Simulation summary

| Crystal | Symmetry | System | Method | Remark | Result |
|---|---|---|---|---|---|
| Ge$_9$C | R3m | -1.6% uniaxial strain along [0001] | GFN1-xTB (tight binding) | - | average volume per atom 21.9 Å3/atom |
| VFe$_4$Pd | F-43m | - | OFR2 | doubtful | E$_{form}$ -0.05 eV/atom |
| Hf$_2$TiN | P6$_3$/mmc | - | HSE | - | density of states within about 0.2 eV of the Fermi energy 0.454 states/eV per atom |
| CdZn2SeTe2 | P2 | -1.2% uniaxial strain along [010] | Stillinger-Weber (force field) | doubtful: it relaxed to a cell whose proportions differ from the given one's by over 8% | E$_{strained}$ − E$_{unstrained}$ 0.719 meV per atom; axial stress under uniaxial loading (tensile positive) -0.720 GPa |
| Pt$_5$Cu$_4$ | I4/mmm | - | EAM (force field) | - | Hill shear modulus 52.59 GPa; VRH-averaged elastic modulus E 145.4 GPa; second-order elastic constant C$_{11}$ 299.3 GPa; second-order elastic constant C$_{12}$ 130.5 GPa; second-order elastic constant C$_{13}$ 185.2 GPa; second-order elastic constant C$_{33}$ 256.6 GPa |
| Ba$_3$HfZrTiO$_9$ | P3m1 | +2% biaxial strain in the (0001) plane, other dimensions held | HSE | - | ⟨d$_{NN}$⟩ 2.223 angstrom; shortest center-to-vertex distance in the Ti coordination polyhedron 2.007 angstrom; longest Ti–X distance (X = first-shell neighbor) 2.020 angstrom |
| VSn | P2$_1$3 | - | LDA | - | E$_{form}$ 0.04 eV/atom |
| SnPb$_2$CGe$_2$ | I-4m2 | - | GGA-PBEsol | - | second-order elastic constant C$_{33}$ 74.14 GPa; second-order elastic constant C$_{44}$ 30.22 GPa; Poisson's ratio (Hill) 0.334; longitudinal sound speed in the polycrystalline material 3.364 km/s; shear sound speed (polycrystalline) 1.681 km/s; θ$_D$^el 189.6 K |